Simulation summary

PBEsol predicts that the band of the umbrella of CH3 bonded to Si (2 modes per cell) at the reacting site after the step O-H* + SiMe3(NC4H8) → O-SiMe2(NC4H8)* + CH4 on hydroxylated α-cristobalite SiO2(101) (single silanols, 4.9 OH/nm²) (cell area 1.6 nm²) (remark: not checked against measurements; the product may have lower forms; rough, from few k-points) has an IIR per cell (in-plane, x + y) of 69 km/mol. r²SCAN+rVV10 predicts that the band of the umbrella of CH3 bonded to C (mixed with the bend of CH bonded to two C and O; 2 modes per cell) at the reacting site after the step O-AlMe(OiPr)* + H2O → O-Al(OH)(OiPr)* + CH4 (earlier: AlMe2(OiPr) monomer binds at O-H and loses Me as CH4) on a-InGaZnO4 with 6.9 surface OH sites per nm² (cell area 1.2 nm²) (remark: not checked against measurements; one small patch, and a learned potential made the glass; the product may have lower forms) has a surface-normal component of the infrared intensity per cell of 5.5 km/mol. PBEsol gives the band of the antisymmetric Si-Cl stretch of Cl bonded to Si (2 modes per cell) at the reacting site after the step SiHCl3(g) → SiCl3* + H* (at the two atoms of one dimer (bare Ge and bare Ge)) on bare Si(001)-2×1 (cell area 2.4 nm²) (remark: not checked against measurements; the product may have lower forms) a surface-normal component of the infrared intensity per cell of 26 km/mol. PBEsol predicts that the band of the umbrella of CH3 bonded to C (mixed with the wag of CH2 bonded to C and N; 4 modes per cell) at the reacting site after the step Hf(NEtMe)4 → Hf(NEtMe)3* + NEtMe* on bare Ge(100), with buckled dimers (p(2×2)) (1.3 nm² cell) (remark: not checked against measurements; another conformer than in r2SCAN+rVV10; the product may have lower forms) has a surface-normal component of the infrared intensity per cell of 1.0 km/mol. PBEsol gives the band of the antisymmetric Si-C stretch of CH3 bonded to Si (mixed with the rock of CH3 bonded to Si; skeletal bend at Si bonded to two C, Cl and N; one mode per cell) at the reacting site after the step N-H* + SiMe3Cl → N-SiMe2Cl* + CH4 on β-phase Si3N4 (0001) surface with areal densities of 6.0 NH2/nm² and 6.0 NH/nm² (cell area 1.5 nm²) (remark: not checked against measurements; the product may have lower forms; rough, from few k-points) an IIR per cell (in-plane, x + y) of 130 km/mol. r²SCAN+rVV10 gives the band of the antisymmetric Mo-Cl stretch of Cl bonded to Mo (2 modes per cell) at the reacting site before the step O-MoCl4* + H2O → O-MoCl3(OH)* + HCl (earlier: MoCl5 binds at O-H and loses Cl as HCl) on hydroxylated α-Al2O3(0001) with a bridging OH density of 15.3 nm⁻² (cell area 1.4 nm²) (remark: not checked against measurements; less sure, as it couples to atoms that were held) a surface-normal component of the infrared intensity per cell of 1.5 km/mol. HSE06-D3(BJ) predicts that the band of the Al-N stretch of NH2 bonded to Al and Hf (mixed with the antisymmetric Al-N stretch of NH bonded to three Al; one mode per cell) at the reacting site after the step N-H* + HfCl4 → N-HfCl3* + HCl on AlN(10-10) fully covered with Al–NH2 and N–H groups (one adsorbate per top-layer Al or N) (cell area 0.9 nm²) (remark: not checked against measurements; this method's intensities are noisy here, and weak ones by twofold or more; the product may have lower forms) has a surface-normal component of the infrared intensity per cell of 8.7 km/mol.